compound & symmetry & system & theory & remark & result & observed \\
\hline
Ti$_{2}$InSb$_{3}$ & P$\bar{4}$m2 & - & r²SCAN & - & resistivity times mean free path, ρλ (along c) 64.96 10⁻¹⁶ Ω m² & - \\
SrBe2PAs & I4mm & - & HSE06 & - & calculated smallest direct gap 1.410 eV & - \\
LaZr5Al4 & P4/mmm & - & PET-OMat-S (machine-learned potential) & - & volume 21.1 Å³ per atom & - \\
Ca$_{2}$BiBr & R$\bar{3}$m & -1% uniaxial strain along [0001] & HSE06 & - & mean transverse strain 0.217 % & - \\
Ni$_{3}$Se$_{5}$O & R3 & - & HSE06 & - & calculated band gap 0.00 eV & - \\
SrCa$_{2}$As$_{2}$ & P$\bar{3}$m1 & - & PET-OMat-S (machine-learned potential) & - & lowest optical phonon at the zone centre (negative if imaginary) 91.62 cm⁻¹ & - \\
Si$_{2}$Ge$_{3}$C & Imm2 & - & HSE06 & - & lowest optical phonon at the zone centre (negative if imaginary) 104.6 cm⁻¹ & - \\
ordered GaTe$_{0.5}$S$_{0.5}$ & R3m & - & HSE06 & without LO-TO splitting & highest zone-center phonon frequency 214 cm⁻¹ & - \\
GaAl$_{3}$AsSb$_{3}$ & R3m & -3% uniaxial strain along [1-100] & PET-OMat-S+D3(BJ) (machine-learned potential) & - & energy relative to the unstrained cell 6.171 meV/atom; uniaxial stress, positive in tension -2.377 GPa & - \\
Zn5Ga2S8 & I-4m2 & - & r²SCAN & - & formation energy -0.94 eV per atom & - \\
Tl$_{2}$HSeBr & P2$_{1}$/m & +1.2% biaxial strain in the (001) plane & PBEsol & without LO-TO splitting & highest zone-center phonon frequency 2215 cm⁻¹ & - \\
ordered CdS$_{0.25}$Te$_{0.75}$ & I$\bar{4}$2m & - & PET-MAD-S 1.6 (machine-learned potential) & - & shear modulus (Hill average) 13.68 GPa; Young's modulus (Hill average) 37.00 GPa; elastic constant C11 52.69 GPa; elastic constant C12 36.45 GPa; elastic constant C13 36.65 GPa; elastic constant C33 51.97 GPa & - \\
Ca$_{2}$La$_{4}$In$_{2}$SO & I4/mmm & - & r²SCAN+D3(BJ)-ATM & - & density of states within about 0.4 eV of the Fermi level 0.556 states/eV per atom & - \\
N & C222$_{1}$ & - & r²SCAN+D3(BJ) & doubtful: two programs disagree under rVV10 & volume 21.5 Å³ per atom & - \\
SrYAu$_{2}$Ga$_{2}$ & P$\bar{3}$m1 & - & WC & doubtful: it includes the strain energy of another functional's geometry & formation energy -0.80 eV per atom & - \\
Ag$_{4}$CaSb$_{2}$ & R$\bar{3}$m & - & HSE06 & - & calculated band gap 0.00 eV & - \\
LuMoO$_{4}$I & C2/m & - & HSE06 & - & mean distance from the I site to its 2 nearest neighbours 3.092 Å & - \\
ordered ZnTe$_{0.25}$Se$_{0.75}$ & Cm & - & PBEsol & - & density 4.640 g/cm³; mean distance to the nearest neighbour 2.432 Å; lattice constant a 14.45 Å; lattice constant b 4.064 Å; lattice constant c 10.29 Å; β of the conventional cell 132.2 ° & - \\
BeZnGe$_{2}$P$_{2}$As$_{2}$ & P1 & - & PET-OMAD-S+D3(BJ) (machine-learned potential) & - & formation energy -0.15 eV per atom & - \\
Ga$_{7}$Sb$_{5}$As$_{2}$ & R3m & at 1 GPa & PBE0+SOC & - & calculated smallest direct gap 0.587 eV & - \\
SnAsSe & Pnna & - & PET-OMat-S+D3(BJ) (machine-learned potential) & - & shear modulus (Hill average) 13.63 GPa; Young's modulus (Hill average) 34.67 GPa; highest zone-centre vibration of the computed cell 252.2 cm⁻¹; Poisson's ratio (Hill average) 0.271 & - \\
LaCuZnGa$_{2}$ & I$\bar{4}$m2 & - & MACE-MPA-0 (machine-learned potential) & - & formation energy -0.50 eV per atom & - \\
MgHg$_{2}$SSe$_{2}$ & Immm & - & PBEsol & - & formation energy -0.45 eV per atom & - \\
Pb$_{4}$SnTe$_{5}$ & R$\bar{3}$m & - & PBEsol & - & lowest optical phonon at the zone centre (negative if imaginary) 32.90 cm⁻¹ & - \\
ZrTiAg & I4mm & +2% uniaxial strain along [100], other dimensions held & LDA & - & density of states within about 0.2 eV of the Fermi level 0.741 states/eV per atom; mean Fermi velocity 3.107 10⁵ m/s & - \\
EuAgBi & P6$_{3}$mc & - & PBEsol+SOC & - & density of states within about 0.2 eV of the Fermi level 1.464 states/eV per atom; largest spin moment on one atom 6.576 μB; largest orbital moment on one atom, in size 0.245 μB & - \\
Pb5C2Ge2Sn & R3m & - & PET-MAD-S 1.6 (machine-learned potential) & without LO-TO splitting & highest zone-center phonon frequency 468 cm⁻¹ & - \\
FeRh$_{3}$Al$_{2}$ & P4/mmm & -3% uniaxial strain along [100] & optPBE-vdW & - & density of states within about 0.2 eV of the Fermi level 0.517 states/eV per atom; spin polarisation near the Fermi level -61.77 %; largest spin moment on one atom 3.105 μB; energy relative to the unstrained cell 8.173 meV/atom; uniaxial stress, positive in tension -6.626 GPa & - \\
A-type Y$_{2}$O$_{3}$ & P$\bar{3}$m1 & +0.8% biaxial strain in the (0001) plane & HSE06+BSE & - & refractive index at 589 nm with excitons 2.170 & unstrained Y2O3 (bixbyite, Ia-3): refractive index 1.91 (at 589 nm) \\
Cs$_{3}$SO$_{4}$H & P$\bar{4}$3m & - & HSE06 & without LO-TO splitting & highest zone-center phonon frequency 1104 cm⁻¹ & - \\
Ba2In2O5 & P4/mmm & - & LDA & - & lowest optical phonon at the zone centre (negative if imaginary) 52.58 cm⁻¹ & - \\
Ti$_{3}$PtB$_{4}$ & Pmmm & on the lattice of V3PtB4 & r²SCAN & - & density of states within about 0.2 eV of the Fermi level 0.345 states/eV per atom & - \\